Simulation summary

PBEsol ΔSCF on r²SCAN+rVV10 geometries gives a surface O atom (bonded to H and Si, and to Hf of the adsorbate; level with the adsorbate-free surface's top heavy atom) beside intact adsorbed Hf(OiPr)4 on α-cristobalite SiO2 (101) with silanol number αOH = 4.9 nm⁻² (single silanols) (surface concentration Γ = 0.61 nm⁻²) (remark: its lab check passed, but had no case like this; at best metastable, as a reacted form is lower) a core-level O 1s binding energy (from the vacuum level of the adsorbate-free surface, calibrated to one measured line) of 538.73 eV and a core-level O 1s binding-energy shift (relative to the substrate's own line) of 0.79 eV.